{"formula": "rhombohedral MnCo6O8", "sg": "R-3m", "xc": "PBE", "remark": "doubtful", "density of states within about 0.4 eV of the Fermi level [states/eV per atom]": 0.982, "largest spin moment on one atom [μB]": 2.505}
{"formula": "tetragonal TiSiS4", "sg": "P-4m2", "xc": "LDA", "theoretical smallest direct gap [eV]": 1.058}
{"formula": "rhombohedral WTa2HfC4", "sg": "R3m", "xc": "MACE-MPA-0 (machine-learned potential)", "lowest optical phonon at the zone centre (negative if imaginary) [cm⁻¹]": 49.48}
{"formula": "cubic Ti2LiSe4", "sg": "Fd-3m", "xc": "MACE-MPA-0 (machine-learned potential)", "bulk modulus [GPa]": 44}
{"formula": "tetragonal ordered Nb0.5Ta0.5C", "sg": "P4/mmm", "xc": "PBEsol", "density [g/cm³]": 11.27, "mean distance to the nearest neighbour [Å]": 2.220, "lattice constant a [Å]": 3.144, "lattice constant c [Å]": 4.440, "mean distance from the Nb site to its 6 nearest neighbours [Å]": 2.222}
{"formula": "monoclinic GaAlIn2O6", "sg": "Cm", "xc": "PBEsol", "volume [Å³ per atom]": 12.1}
{"formula": "monoclinic TiZrHf2Si4", "sg": "Pm", "case": "[010]–[001] shear strain: +2.25%", "xc": "PBEsol", "mean distance to the nearest neighbour [Å]": 2.531, "shortest distance from Hf to its first shell of neighbours [Å]": 2.619, "longest distance from Hf to its first shell of neighbours [Å]": 2.908}
{"formula": "Ge5Si9", "sg": "Cm", "xc": "Tersoff (force field)", "volume [Å³ per atom]": 20.9}